Formula & Space group & Case & Functional & Remark & Highest thermodynamically stable charge state [e] & Lower limit of the stable charge states [e] \\
\hline
YAl3N4 & Cm & Ba on Y's site, an ordered alloy & DD-RSH-CAM & this method missed its lab check & 1 & -1 \\
ceria (CeO2) & - & substitutional lead impurity at the cerium site & DD-RSH-CAM & - & 4 & -2 \\